First-principles data

Compound, Symmetry, Case, Method, Result
NbAgCu₄, F4̄3m, on the lattice of NbRuCu4, PBEsol, calculated band gap 0.00 eV
CaLaPd, I4mm, -, rSCAN, energy of formation -0.49 eV/atom